Simulation summary

We ran PET-OMat-S (machine-learned potential) on MoAs₂ (C2/m) (C2 before optimization) and found that its formation energy is -0.24 eV per atom.